formula  method  remark  single-step barrier height in enthalpy at 298 K [kJ/mol]  one-step Gibbs energy of the transition state relative to the reactants at 298 K and 1 bar [kJ/mol]  one-step Gibbs energy of the transition state relative to the reactants at 500 K and 1 bar [kJ/mol]  one-step Gibbs energy of the transition state relative to the reactants at 700 K and 1 bar [kJ/mol]
gas-phase reaction SnH3(NMe2) → SnH2 + HNMe2  ωB97M-V//PBE0-D3(BJ)  not checked against measurements  189.0  189  189  190